Si(100)-(2×1), with one Cl on each dimer atom, one impact of a neutral 25 eV Xe atom, incident along the normal, aimed at a point 0.1 Å from the highest Si atom, on a line that passes 0.75 Å from Cl 1.9 Å above the top and 0.10 Å from Si at the top, slab at 0 K
functional: r²SCAN
remark: not checked against measurements; one trajectory, not a mean
lasting change in total energy on going from the undisturbed target and free incident particle to the relaxed target plus any departed particles at rest: 5.14 eV

alpha-quartz GeO2 (space group P3121), defect pair of substitutional F on the O site and substitutional Y on the Ge site (F_O–Y_Ge), charge state +1, total spin 1/2, approximate point group C1
functional: DD-PBE0 on HSE06 geometries
total fluorine spin population: 0.00 electrons
total germanium spin population: -0.01 electrons
total oxygen spin population: 1.01 electrons
total yttrium spin population: -0.01 electrons

α-cristobalite SiO2(101) with 4.9 single silanols per nm², after adding 4.9 HCl per nm², one impact of a neutral 25 eV Ar atom, incident along the normal, on a line that passes 1.69 Å from H 0.7 Å above the top and 1.79 Å from O at the top, slab at 0 K, depths below the host's highest atom, negative above it
functional: r2SCAN molecular dynamics
remark: one trajectory, not a mean
total kinetic energy of the slab atoms after 1.2 fs: 0.00 eV
total kinetic energy of the slab atoms after 7.1 fs: 0.00 eV
total kinetic energy of the slab atoms after 13 fs: 0.00 eV
total kinetic energy of the slab atoms after 18.9 fs: 0.01 eV
total kinetic energy of the slab atoms after 24.9 fs: 0.05 eV
total kinetic energy of the slab atoms after 30.9 fs: 0.11 eV

gaseous Zr2(NMe2)8 in the saturated vapor over solid Zr2(NMe2)8, molecular crystal, space group C2/c, 2 formula units per primitive cell, hypothetical packing copied from the Hf analogue
functional: rev-vdW-DF2
remark: this method missed its lab check on differences between like compounds; melting and decomposition are ignored; this method overstates metal-organics' vapor pressures, on average over tenfold; a very soft mode may overstate the entropy and pressure; this functional's sublimation energies depend on the pseudopotentials
vapor mole fraction y_i at P_sat = 1 Torr: 8.3e-11